Calculated properties

At the detailed balance with unit sticking on RPBE//rev-vdW-DF2 level, adsorbed 1,3-C6H8 (cyclohexadiene) on Mo(111) (chd: 1,3-cyclohexadiene) (remark: the same calculation in rev-vdW-DF2 missed its lab check on binding energies) shows a log10 of the desorption rate constant in s⁻¹ (200 °C) of 7.7, a log10 of the desorption rate constant in s⁻¹ (300 °C) of 9.5 and a log10 of the desorption rate constant in s⁻¹ (400 °C) of 10.7.